ordered Zr0.5Ti0.5O2 [Pmn2_1], shear strain of +6.75% between the [100] and [010] directions / PET-OMat-S (machine-learned potential) / E(ε) − E(0): 4.967 meV atom⁻¹ / shear stress component: 1.249 GPa
Pd7Pt7Li2 [C2], under biaxial strain of +1.5% in the (001) plane / PET-OMat-S (machine-learned potential) / E(ε) − E(0): 5.834 meV atom⁻¹ / mean in-plane stress σ∥ (positive = tensile): 4.031 GPa
Pb3ZrTi2O9 [Pmm2], +1% biaxial strain in the (100) plane / PET-MAD-S 1.6 (machine-learned potential) / E(ε) − E(0): 1.317 meV atom⁻¹ / mean in-plane stress σ∥ (positive = tensile): 1.528 GPa
orthorhombic perovskite TiBaO3, -3% (001) biaxial strain, out-of-plane dimension fixed / rigid-ion Morse (force field) (remark: doubtful) / E(ε) − E(0): 31.38 meV atom⁻¹ / mean in-plane stress σ∥ (positive = tensile): -14.06 GPa
VNb2TaO8 [Pm], +2.25% shear strain between [010] and [100] / MACE-MPA-0 (machine-learned potential) / E(ε) − E(0): 1.218 meV atom⁻¹ / shear stress component: 1.434 GPa
SnSi5 [P2_1/m], +2% (001) biaxial strain, out-of-plane dimension fixed / LDA / E(ε) − E(0): 10.50 meV atom⁻¹ / mean in-plane stress σ∥ (positive = tensile): 3.750 GPa
GeTi3O8 [R3m], under biaxial strain of +3.6% in the (0001) plane / LDA / E(ε) − E(0): 22.28 meV atom⁻¹ / mean in-plane stress σ∥ (positive = tensile): 4.502 GPa
Ge2P2Te, sheet, biaxially strained in plane by +1.2% / PBEsol / E(ε) − E(0): 3.169 meV atom⁻¹ / average in-plane stress (tensile positive): 1.925 N/m
Hf2CN [R-3m], under biaxial strain of -1% in the (0001) plane / MACE-MPA-0 (machine-learned potential) / E(ε) − E(0): 4.402 meV atom⁻¹ / mean in-plane stress σ∥ (positive = tensile): -5.902 GPa
Ga2TeSe [R3m], +2.25% uniaxial strain along [1-100] / PET-OMat-S+D3(BJ) (machine-learned potential) / E(ε) − E(0): 2.867 meV atom⁻¹ / applied uniaxial stress (σ > 0 for tension): 1.512 GPa
cubic AlP, under biaxial strain of -1.2% in the (110) plane / PBE+D3(BJ) / E(ε) − E(0): 3.276 meV atom⁻¹ / mean in-plane stress σ∥ (positive = tensile): -2.172 GPa
ordered Ta0.8Nb0.2N [Amm2], under biaxial strain of -2% in the (001) plane / CHGNet 0.3.0 (machine-learned potential) / E(ε) − E(0): 11.84 meV atom⁻¹ / mean in-plane stress σ∥ (positive = tensile): -9.523 GPa
Cd4YPO4 [P4/mmm], +2.4% (001) biaxial strain, out-of-plane dimension fixed / CHGNet 0.3.0 (machine-learned potential) / E(ε) − E(0): 14.16 meV atom⁻¹ / mean in-plane stress σ∥ (positive = tensile): 5.355 GPa
In6Se5S, sheet, uniaxial ε = -1% along the shortest lattice translation / r2SCAN+D3(BJ) / E(ε) − E(0): 0.600 meV atom⁻¹ / uniaxial stress (tension positive): -0.565 N/m
baddeleyite-type HfO2, shear strain of +3.6% between the [100] and [010] directions / PET-OMat-S (machine-learned potential) / E(ε) − E(0): 6.103 meV atom⁻¹ / shear stress component: 4.653 GPa
ordered Ge2.5Si0.5N4 [I-4], under biaxial strain of +2.4% in the (001) plane / PET-MAD-S 1.6 (machine-learned potential) / E(ε) − E(0): 11.47 meV atom⁻¹ / mean in-plane stress σ∥ (positive = tensile): 7.019 GPa
MgCd2ZnSe4 [Amm2], -3.6% uniaxial strain along [100], other dimensions held / PET-OMAD-S+D3(BJ) (machine-learned potential) / E(ε) − E(0): 8.623 meV atom⁻¹ / applied uniaxial stress (σ > 0 for tension): -3.091 GPa
PtTe2, sheet, uniaxial ε = +1.5% along the shortest lattice translation / PET-MAD-S 1.6 (machine-learned potential) / E(ε) − E(0): 1.593 meV atom⁻¹ / uniaxial stress (tension positive): 0.732 N/m
Co2NiS4 [Fd-3m], under biaxial strain of -0.75% in the (001) plane / CHGNet 0.3.0 (machine-learned potential) / E(ε) − E(0): 0.284 meV atom⁻¹ / mean in-plane stress σ∥ (positive = tensile): -0.480 GPa
Ag2CuIn [P3m1], +1.5% biaxial strain in the (0001) plane / PBEsol / E(ε) − E(0): 2.726 meV atom⁻¹ / mean in-plane stress σ∥ (positive = tensile): 1.883 GPa
ordered Hf0.4Zr0.2Ti0.4S2, sheet, in-plane uniaxial ε = +1%, ⊥ shortest lattice translation / SevenNet-l3i5 (machine-learned potential) / E(ε) − E(0): 0.726 meV atom⁻¹ / uniaxial stress (tension positive): 0.628 N/m
In2GeSiO7 [Cm], +3.6% (001) biaxial strain, out-of-plane dimension fixed / SevenNet-0 (machine-learned potential) / E(ε) − E(0): 29.06 meV atom⁻¹ / mean in-plane stress σ∥ (positive = tensile): 9.323 GPa
TaNb3C3 [R3m], +0.5% biaxial strain in the (0001) plane / MACE-MPA-0 (machine-learned potential) / E(ε) − E(0): 0.979 meV atom⁻¹ / mean in-plane stress σ∥ (positive = tensile): 2.487 GPa
α-quartz SiO2 [P3_221], under biaxial strain of +1% in the (0001) plane / PBE / E(ε) − E(0): 0.678 meV atom⁻¹ / mean in-plane stress σ∥ (positive = tensile): 0.804 GPa
TiMoS2Se2 [P3m1], -1.5% uniaxial strain along [1-100] / GFN1-xTB (tight binding) (remark: doubtful: it relaxed to a cell whose proportions differ from the given one's by over 8%) / E(ε) − E(0): 1.372 meV atom⁻¹ / applied uniaxial stress (σ > 0 for tension): -1.652 GPa
In4AlP5 [R3m], -3% biaxial strain in the (0001) plane / LDA / E(ε) − E(0): 21.55 meV atom⁻¹ / mean in-plane stress σ∥ (positive = tensile): -4.990 GPa
Au3Ni5 [I4/mmm], under biaxial strain of -3% in the (110) plane / SevenNet-0 (machine-learned potential) / E(ε) − E(0): 13.06 meV atom⁻¹ / mean in-plane stress σ∥ (positive = tensile): -5.460 GPa
Zr2Hf3C2N3 [Cm], under biaxial strain of -3% in the (100) plane / PET-OMAD-S (machine-learned potential) / E(ε) − E(0): 33.63 meV atom⁻¹ / mean in-plane stress σ∥ (positive = tensile): -15.69 GPa
ordered In0.5Ga0.5Se, sheet, +3.2% uniaxial strain along the shortest lattice vector, other dimensions fixed / PET-OMAD-S (machine-learned potential) / E(ε) − E(0): 5.504 meV atom⁻¹ / uniaxial stress (tension positive): 1.671 N/m
ordered Sn0.5Ge0.5 [I-4m2], [110] axis strained uniaxially by +2.4% / PBEsol (remark: doubtful) / E(ε) − E(0): 4.385 meV atom⁻¹
ordered Ge0.3125Si0.6875 [Pm], under biaxial strain of -0.5% in the (001) plane / MACE-MPA-0 (machine-learned potential) / E(ε) − E(0): 0.629 meV atom⁻¹ / mean in-plane stress σ∥ (positive = tensile): -0.950 GPa
NiCo3Fe4 [Cmmm], under biaxial strain of -1% in the (001) plane / MEAM (force field) / E(ε) − E(0): 3.103 meV atom⁻¹ / mean in-plane stress σ∥ (positive = tensile): -4.374 GPa